First-principles data

formula; system; theory; remark; result
interfacial B at coincident Ru(0001)/TaN(0001) (WC type, N-terminated); most open Ru site, solute density 1/1.01 nm⁻², coincidence cell 16:13, twist 13.9°, ε(TaN) = 2.2%, 2.2%; r2SCAN; "not checked against measurements; an idealized interface, with no sites tried inside the TaN"; energy of the segregated solute minus that of the solute on an interstitial site in bulk Ru 0.72 eV
gas-phase dissociative electron attachment e⁻ + Cu(acac)(OH2) → Cu(OH2)⁻ (as loosely held pieces) + acac; acac: acetylacetonato; ωB97M-V//ωB97X-D3(BJ); not checked against measurements; thermodynamic threshold (T = 0 K) 2.57 eV
O_i in amorphous InGaZnO4 with a low mass density of 4.75 g/cm³; at a site where it rests at charge 0 as a peroxide ion, with O bonded to Ga at 1.86 Å, and O bonded to Zn at 1.97 Å, In at 2.14 Å; DD-PBE0; "a learned potential made the glass; not checked against measurements, and a related check on crystals missed; a single hole may be bound too weakly; one site in one model"; "(0/-) level's depth below the conduction band minimum 1.16 eV; (-/2-) level's depth below the conduction band minimum 1.93 eV; (0/-) level relative to the valence band maximum 2.94 eV; (-/2-) level relative to the valence band maximum 2.17 eV"
Pbcn-phase ZrO2:Mo (Mo on 12.5% of cation sites) with compensating cation vacancies on 6.25% of cation sites; stress-free, Zr26Mo4O64 SQS supercell, one configuration; HSE06 on r²SCAN+rVV10 geometries; not checked against measurements; ΔE relative to the polar Pca2_1 phase 6.0 meV per formula unit
SiMe3(NHSiMe3) adsorbed on bare α-quartz SiO2(0001), closed by siloxane bridges; non-dissociative adsorption, θ = 0.70 nm⁻²; HSE06-D3//r²SCAN+rVV10; not checked against measurements; adsorption energy (negative if bound) -0.68 eV
unimolecular decomposition C5F10O⁻ → F⁻ + (CF3)2CFC(O)CF2 in vacuum; parent molecule: perfluoro(3-methyl-2-butanone); ωB97M-V//ωB97X-D3(BJ); not checked against measurements; energy change on dissociation at 0 K 2.96 eV
reaction Co(Cp)* + H* → Co* + CpH* on Al/Co-terminated CoAl(110); -; harmonic transition-state theory on rev-vdW-DF2; "this method missed its lab check on barriers; the program warned about an electronic state; the saddle is only one stage's, and another may be higher; the barrier may be too low, as DFT didn't follow the whole path; DFT didn't follow the whole path"; log10(k_rev/s⁻¹) at 300 °C, per site at unit coverages 3.9
gas-phase reaction Al(C2H5)2(hfac) → Al(CF2C(O)CHC(CF3)O)(C2H5) + CH3CH2F; hfac: hexafluoroacetylacetonate; r²SCAN+rVV10//PBE0-D3(BJ); not checked against measurements; heat of reaction, ΔH, at 298 K 120.5 kJ mol⁻¹